First-principles data

According to PBEsol, AgKTe (P6_3/mmc, hexagonal) has an incompressibility of 27 GPa. According to PET-OMAD-S (machine-learned potential), YHfB4 (Pmmm, orthorhombic) has an incompressibility of 194 GPa. According to PET-OMat-S (machine-learned potential), SnTi6Te2 (P-62m, hexagonal) has an incompressibility of 110 GPa. At the PET-OMAD-S (machine-learned potential) level, BiAlZnS (R3m, rhombohedral) shows an incompressibility of 49 GPa. At the PBEsol level, Hf5Ta3V4 (I4mm) shows an incompressibility of 145 GPa. According to SevenNet-0 (machine-learned potential), Bi2MgO6 (P-31m, trigonal) has an incompressibility of 87 GPa. According to PET-OMat-S (machine-learned potential), AlTa2B (P6_3/mmc, hexagonal) has an incompressibility of 166 GPa. At the PBEsol level, Be2Pb2P3Sb (C2) shows an incompressibility of 63 GPa.